[BEEF-vdW on rescaled rev-vdW-DF2 geometries] As in place of one Si atom in the top plane of the Si-terminated ZrSi2(021) surface, axes c < a < b (remark: the same calculation in rev-vdW-DF2 missed its lab check on pure metals): As-on-Si defect formation energy E_f (chemical potentials: gas-phase AsH₃ − 3/2 H₂ for As, elemental solid for Si) = -1.85 eV, energy of segregation from the corresponding site 5.6 Å deep to this site (negative if favorable) = -1.32 eV